Within r2SCAN+rVV10//rev-vdW-DF2, an adlayer of atomic Al on Al/Ni-terminated NiAl(110) (0.94 nm² cell) (remark: not checked against measurements; lies above a mixture of thinner and denser layers in rev-vdW-DF2) is found to have an integral formation energy per adsorbate at 4.3 nm⁻², Al(s) reference of -0.07 eV, an integral formation energy per adsorbate at 6.4 nm⁻², Al(s) reference of -0.16 eV, an integral formation energy per adsorbate at 8.5 nm⁻², Al(s) reference of -0.24 eV and an integral formation energy per adsorbate at 10.7 nm⁻², Al(s) reference of -0.27 eV.

Au-for-Ta substitution in amorphous Ta50C25N25 (mean across local environments, one per site) was studied in PBEsol on r2SCAN geometries (remark: not checked against measurements; a learned potential made the glass; some hops don't start from their lowest state; only 2 sites gave a value; sites were chosen for an easy hop of the host's atom), where its barrier to jump into a neighbouring Ta vacancy equals 0.05 eV.